Calculated properties

r2SCAN+rVV10 predicts that C5H4AgN5O4 [P21/c] has a mean atomic volume of 10.5 A^3/atom.

r2SCAN predicts that TlAcTeO<sub>6</sub> [P-31c, #163] has a mean atomic volume of 15.6 A^3/atom.

r2SCAN predicts that Mn<sub>7</sub>P<sub>4</sub> [P-6m2, #187] has a d ln μ/d ln V of the magnetic moment μ of 1.22 and a bulk modulus of elasticity of 122 GPa.

r2SCAN shifted to the HSE06 gap predicts that La<sub>3</sub>Al<sub>5</sub>S<sub>12</sub> [Ia-3d, #230] has a photon energy hν at the 10 per micron onset of direct absorption of 3.89 eV, a direct absorption coefficient at 589 nm of 0.00 per μm and a maximum theoretical PV efficiency for a 0.5-micrometer-thick absorber (direct absorption only) of 1.8 %.